Computed values

- tantalum tungsten molybdenum selenide (TaWMoSe6) (space group #8): HSE density of states within about 0.4 eV of the Fermi level 0.262 states/eV per atom
- Cd3STe2 (space group P3m1), neutral Te vacancy (site 4 of 4), 48-atom cell: RS-DDH calculated widest gap near the Fermi level 1.087 eV, calculated gap between filled and empty levels 1.087 eV
- MgIr3 (space group I4/mmm), neutral H interstitial, 32-atom cell: rMS-RPBEl density of states within about 0.4 eV of the Fermi level 0.638 states/eV per atom
- CaAg2Sn2 intermetallic (space group #69): r²SCAN volume 24.5 Å³ per atom
- LaPtNiAl intermetallic (space group #160): r²SCAN density of states within about 0.4 eV of the Fermi level 0.557 states/eV per atom
- AgSbHF5 (space group #107): GGA-PBEsol formation energy -1.64 eV per atom
- manganese cobalt copper nitride (MnCo2CuN) (space group #10), Ni substitutional on Cu (NiCu), 1 out of 6: r2SCAN+rVV10 (remark: doubtful: it includes the strain energy of another functional's geometry) substitution energy -0.11 eV
- ScGaAl (space group Pnma), (100) surface, 9.9 Å film: r2SCAN+rVV10 work function 2.82 eV
- Ga3Al3As5Sb (space group #6), neutral As vacancy (VAs) (site 5 of 5), pure-element reservoirs, 24-atom supercell: GGA-PBEsol formation energy 3.42 eV
- cesium rubidium bromide (CsRb4Br5) (space group #139), (100) face, 9.8 Å thin film: HSE electron affinity 1.38 eV
- chromium sulfide (CrS2) (space group #160), Cl substitutional on S (ClS) (site 1 of 2), 1 out of 32: rVV10 substitution energy 0.41 eV
- indium aluminum phosphide (In4Al3P7) (space group #160), neutral P-on-Al antisite defect (PAl) (site 2 of 3), pure-element reservoirs, 42-atom supercell: GGA-PBEsol formation energy 2.67 eV
- cobalt rhodium fluoride (CoRhF6) (space group #148), (11-20) face, 9.9 Å thin film: HSE electron affinity 7.55 eV
- niobium sulfide (NbS2) (space group #166): r²SCAN density of states within about 0.4 eV of the Fermi level 0.512 states/eV per atom
- cobalt tin germanide (Co2SnGe) (space group #14), (001) face, 5.4 Å thin film: GGA-PBEsol surface energy 1.58 J/m²
- erbium copper silicide (ErCu2Si2) (space group #139), (100) face, 3.9 Å thin film: SOGGA density of states within about 0.2 eV of the Fermi level 1.834 states/eV per atom, spin polarisation near the Fermi level -77.65 %, largest spin moment on one atom 2.464 μB
- cobalt palladium antimonide (CoPdSb2) (space group #164): PET-OMat-S (machine-learned potential) shear modulus (Hill average) 42.56 GPa, Young's modulus (Hill average) 113.7 GPa, elastic constant C11 165.2 GPa, elastic constant C12 102.0 GPa, elastic constant C13 80.45 GPa, elastic constant C33 180.3 GPa
- strontium cadmium oxide (Sr2CdO3) (space group #164), (11-20) face, 10.6 Å thin film: GGA-PBEsol ionization energy 3.77 eV
- hafnium tantalum molybdenum carbide (HfTa2MoC4) (space group #119): PBEsol+DMFT largest lasting moment of a d shell in the paramagnet 0.183 μB, largest instantaneous moment of a d shell 1.744 μB
- zirconium indium telluride (Zr4InTe8) (space group #166), neutral Zr vacancy (VZr) (site 1 of 2), 26-atom supercell: GGA-PBEsol density of states within about 0.4 eV of the Fermi level 0.402 states/eV per atom
- MnCo3Ga4 intermetallic (space group #123), (110) face, 9.9 Å thin film: r²SCAN work function 4.62 eV
- NiIn6 (space group P4/mmm): PBEsol+DMFT largest lasting moment of a d shell in the paramagnet 0.051 μB, largest instantaneous moment of a d shell 0.947 μB
- UAu2Sn intermetallic (space group #166), As substitutional on Sn (AsSn), 1 out of 8: r²SCAN (remark: doubtful: it includes the strain energy of another functional's geometry) substitution energy -1.48 eV
- YPtNi intermetallic (space group #189), (10-10) face, 17.6 Å thin film: GGA-PBEsol work function 3.45 eV
- Mg2La2Sb2N (001) surface (space group #139), 8.0 Å thin film: GGA-PBEsol density of states within about 0.2 eV of the Fermi level 0.360 states/eV per atom
- magnesium tin oxide (MgSnO2) (space group #40), N substitutional on O (NO) (next to 1 Mg and 3 Sn), 1 out of 16: optPBE-vdW substitution energy 4.50 eV
- uranium molybdenum carbide (UMoC2) (space group #62), (001) face, 16.5 Å thin film: HSE work function 5.01 eV
- zirconium iridium arsenide (ZrIrAs) (space group #44), (100) face, 8.3 Å thin film: r2SCAN+rVV10 work function 4.40 eV
- Y2Sc3SiTe5 (space group #12): GGA-PBEsol density of states within about 0.4 eV of the Fermi level 0.283 states/eV per atom, energy of mixing from Sc5SiTe5 and Y5SiTe5 in the C2/m structure 24.65 meV/atom
- Sr2Sc2O5 (space group C2/m): GGA-PBEsol volume 14.5 Å³ per atom
- MgPb3S2SeTe (space group #107): HSE (remark: doubtful: it includes the strain energy of another functional's geometry) energy of mixing from Pb4S2SeTe and Mg4S2SeTe in the P4mm structure 43.56 meV/atom
- ScIn5N6 (space group P3m1), neutral In vacancy (site 5 of 5), 36-atom cell: GGA-PBEsol net spin moment of the cell 3 μB, largest spin moment on one atom 0.479 μB